DFT results

crystal & symmetry & case & theory & remark & result \\
\hline
monoclinic ordered Sn$_{0.1}$Si$_{0.9}$ & Cm, No. 8 & neutral vacancy on the Si sublattice (V$_{Si}$) (site 5 of 9), cell size N$_{atoms}$ = 30 & GGA-PBE & doubtful: the moment doesn't fit the electron count, so bands are partly filled on this k-mesh & total spin moment m$_{s}$ of the cell 0.660 Bohr magnetons; highest spin magnetic moment among all atomic sites 0.069 Bohr magnetons \\
MoP & P-6m2 & (11-20) surface, 9.6 Å film & r²SCAN & - & electronic DOS in a window of about ±0.2 eV centered on the Fermi energy 0.825 states/eV per atom \\
trigonal magnesium zinc cadmium oxide (Mg$_{3}$Zn$_{2}$CdO$_{6}$) & P31m, No. 157 & (10$\bar{1}$0) slab, thickness t = 14.9 Å & PBE+D3 & - & calculated direct gap E$_{g}$,dir 1.563 eV \\
rhombohedral ordered Mg$_{0.5}$Zn$_{0.5}$Se (11$\bar{2}$0) & R3m, No. 160 & thickness t = 4.0 Å & LDA & - & EA 3.6 eV \\
rhombohedral scandium indium gallium oxide (ScInGa$_{2}$O$_{6}$) & R3, No. 146 & neutral vacancy on the Sc sublattice (V$_{Sc}$), cell size N$_{atoms}$ = 40 & GGA-PBEsol & - & total spin moment m$_{s}$ of the cell 2.999 Bohr magnetons; highest spin magnetic moment among all atomic sites 0.373 Bohr magnetons \\
trigonal In$_{4}$Al$_{2}$PSb$_{5}$ & P3m1, No. 156 & Se substitutional on Sb (Se$_{Sb}$) (site 1 of 5), 1 out of 15 & r²SCAN & doubtful: the moment doesn't fit the electron count, so bands are partly filled on this k-mesh & total spin moment m$_{s}$ of the cell 0.575 Bohr magnetons; highest spin magnetic moment among all atomic sites 0.043 Bohr magnetons \\
trigonal HgSb$_{2}$O$_{6}$ & P$\bar{3}$1m, No. 162 & P substitutional on Sb (P$_{Sb}$), 1 out of 6 & GGA-PBE & - & calculated max. energy gap near E$_{F}$ 0.585 eV; calculated HOMO-LUMO gap 0.585 eV \\
rhombohedral aluminum niobium nitride (AlNbN$_{2}$) & R$\bar{3}$m, No. 166 & (11$\bar{2}$0) slab, thickness t = 8.7 Å & PET-MAD-S 1.6 (machine-learned potential) & - & surface energy per unit area 2.8 J m⁻² \\
rhombohedral Ti$_{2}$CN & R$\bar{3}$m, No. 166 & neutral N antisite on the C site (N$_{C}$), 28-atom supercell, referenced to the pure elements & r²SCAN & doubtful: it includes the strain energy of another functional's geometry & formation energy E$_{f}$ -1.8 eV \\
monoclinic cadmium nickel bromide (CdNi$_{2}$Br$_{6}$) & C2/m, No. 12 & - & rev-vdW-DF2 & - & direction-averaged hole mass m$_{h}$ (harmonic mean) 1.337 m₀; highest spin magnetic moment among all atomic sites 1.351 Bohr magnetons \\
orthorhombic TiSi (titanium monosilicide) & Cmmm, No. 65 & neutral Si antisite on the Ti site (Si$_{Ti}$), cell size N$_{atoms}$ = 32 & LDA & - & electronic DOS in a window of about ±0.4 eV centered on the Fermi energy 0.627 states/eV per atom \\
tetragonal TaP (tantalum phosphide) & I4$_{1}$md, No. 109 & (110) slab, thickness t = 7.0 Å & GGA-PBEsol & - & workfunction 4.2 eV \\
rhombohedral ordered Mg$_{0.5}$Zn$_{0.5}$GeO$_{3}$ & R3, No. 146 & - & HSEsol & - & calculated band-gap energy 4.5 eV \\
löllingite (iron diarsenide) & - & Pb substitutional on As (Pb$_{As}$), 1 out of 16 & GGA-PBEsol & - & length of lattice vector a 5.322 Å; unit-cell edge length b 5.969 Å; unit cell dimension c 2.876 Å; average nearest-neighbor distance at the 4-coordinate dopant site 2.588 Å; lattice volume change on a per-atom basis 2.975 % \\
monoclinic ordered W$_{0.5}$Mo$_{0.5}$S$_{0.25}$Se$_{1.75}$ & Cm, No. 8 & neutral interstitial Li atom (Li$_{i}$), 24-atom supercell, referenced to the pure elements & PBE+D3(BJ) & - & formation energy E$_{f}$ -0.5 eV \\
monoclinic YTaO$_{4}$ (yttrium tantalate) & P2/c, No. 13 & (010) slab, thickness t = 5.4 Å & GGA-PBEsol & doubtful: it includes the strain energy of another functional's geometry & surface energy per unit area 0.8 J m⁻² \\
tetragonal ordered Cs$_{0.5}$Li$_{0.5}$Br$_{0.25}$Cl$_{0.75}$ & P$\bar{4}$m2, No. 115 & - & GGA-PBEsol & doubtful & direction-averaged hole mass m$_{h}$ (harmonic mean) 0.949 m₀ \\
orthorhombic ordered W$_{0.5}$Mo$_{0.5}$Ge$_{0.5}$Si$_{1.5}$ (010) & Amm2, No. 38 & thickness t = 9.1 Å & vdW-DF-cx & - & workfunction 4.5 eV \\
Fe8Co4Ni3Pd & Pmm2 & - & PET-OMat-S (machine-learned potential) & doubtful: the cell and its end members may not have kept one structure & energy relative to the composition-weighted average of Fe$_{2}$CoNi and Fe$_{2}$CoPd in their Pmma forms 16.06 meV/atom \\
monoclinic Ir-Rh-Al compound IrRh$_{2}$Al$_{3}$ & C2/m, No. 12 & - & LDA & doubtful & electronic DOS in a window of about ±0.4 eV centered on the Fermi energy 0.283 states/eV per atom \\
Y3Sc2InN6 & P2/m & neutral Y vacancy (site 1 of 2), 24-atom cell & LDA & doubtful & total spin moment m$_{s}$ of the cell 0.429 Bohr magnetons; highest spin magnetic moment among all atomic sites 0.314 Bohr magnetons \\
cubic vanadium germanide (VGe$_{3}$) & Pm$\bar{3}$n, No. 223 & neutral vacancy on the Ge sublattice (v$_{Ge}$), Ge-rich environment, 32 atoms per supercell & LDA & doubtful: it includes the strain energy of another functional's geometry & formation energy E$_{f}$ -0.4 eV \\
trigonal ordered In$_{0.5}$Al$_{0.5}$N & P3m1, No. 156 & C substitutional on N (C$_{N}$) (next to 3 Al and 1 In), 1 out of 18 & WC & doubtful: it includes the strain energy of another functional's geometry & substitution energy 3.8 eV \\
InAl2P2As & P3m1 & neutral P vacancy (next to 3 Al and 1 In), 24-atom cell, from the pure elements & GGA-PBEsol & - & formation energy E$_{f}$ 3.4 eV \\